1. Si22.7Ca8.7Al8.3O47.6N12.7 glass: r2SCAN+rVV10 (remark: a learned potential made the glass) ⟨Z*⟩ of Al 2.69 e, ⟨Z*⟩ of Ca 2.38 e, ⟨Z*⟩ of N -2.11 e, ⟨Z*⟩ of O -1.81 e, ⟨Z*⟩ of Si 3.09 e